r2SCAN+rVV10 gives C14H16S4 [P-1, triclinic] a hole effective mass at 4° from the b axis of 1.2 m_e, a hole effective mass at 4 degrees from the crystallographic a direction of 6.0 m_e and a hole effective mass mh* normal to the (001) plane of 48 m_e.
r2SCAN meta-GGA predicts that monoclinic InVO4 [C2/m] has a b-axis hole effective mass of 2.3 m_e, a hole effective mass at 4 degrees from the crystallographic a direction of 2.8 m_e and a mh at 4° to the (001) plane normal of 14 m_e.
r2SCAN+rVV10 gives TlIn2PaBr8 [P2/m, monoclinic] an effective mass of holes at 4° to the c-axis of 0.94 m_e, a b-axis hole effective mass of 1.8 m_e and a hole effective mass at 4° from the normal to the bc plane of 2.2 m_e.
r2SCAN meta-GGA predicts that LuNbO4 [C2/m, monoclinic] has a b-axis hole effective mass of 3.2 m_e, a hole effective mass at 23° from [101] of 9.1 m_e and a hole effective mass at 12° from [10−1] of 28 m_e.
r2SCAN meta-GGA predicts that Na2BeGeSe4 [I-4, tetragonal] has a m* of holes parallel to the (001) plane of 1.0 m_e and a hole effective mass along c of 0.39 m_e.
r2SCAN+rVV10 gives GaAsSeS3 [P1] an effective mass of holes at 24° to the c-axis of 0.67 m_e, a hole effective mass at 15° from [1−1−1] of 1.1 m_e and a hole effective mass at 16° from [111] of 2.4 m_e.
r2SCAN+rVV10 gives SiP [C2/m, monoclinic] an effective hole mass parallel to a of 0.33 m_e, a b-axis hole effective mass of 1.1 m_e and a hole effective mass mh* normal to the (001) plane of 22 m_e.
r2SCAN meta-GGA predicts that Zr3Ni4Bi2Sb2 [I-42m, tetragonal] has a m* of holes parallel to the (001) plane of 1.1 m_e and a hole effective mass along c of 1.2 m_e.
r2SCAN+U+rVV10 gives Fe(HF2)F2 [C2/c, monoclinic] a hole effective mass at 2° from [101] of 5.0 m_e and a hole effective mass at 3° from [10−1] of 15 m_e.
r2SCAN+rVV10 gives Rb2CeCuCl8 [P-1, triclinic] a hole effective mass along c of 6.0 m_e.
r2SCAN+rVV10 gives C14H12F2N6O2S [P-1, triclinic] a hole effective mass at 4 degrees from the crystallographic a direction of 5.4 m_e and a hole effective mass at 7° from the b axis of 41 m_e.
r2SCAN meta-GGA predicts that NaPbF3 [R3c] has a m* of holes parallel to the (001) plane of 6.8 m_e and a hole effective mass along c of 3.3 m_e.